{"formula": "N_O with added H near the a-HfO₂/a-InGaZn₄O₇ interface", "case": "6.7 Å deep in a-InGaZn₄O₇, measured from interface 1", "xc": "DFT (r2SCAN)", "remark": "one site in one model; one charge is only metastable; the glass itself may hold the carrier; the passivant doesn't stay bonded at the defect; the same calculation in HSE06 missed its lab check", "(+1/0) charge transition level above the a-InGaZn₄O₇ VBM [eV]": -0.03}
{"formula": "O vacancy near the amorphous Al₂O₃/amorphous InGaZn₄O₇ interface", "case": "at a depth of 0.7 Å in amorphous Al₂O₃ from interface 1, with 2 Al and 1 Zn nearest neighbors", "xc": "HISS", "remark": "one site in one model; one charge is only metastable; includes a wider rearrangement of the stack; not converged with the cell's size; a lower structure may be missing; the same calculation in HSE06 missed its lab check", "(+2/+1) charge transition level above the a-InGaZn₄O₇ VBM [eV]": 4.59, "(+2/0) charge transition level above the a-InGaZn₄O₇ VBM [eV]": 3.84}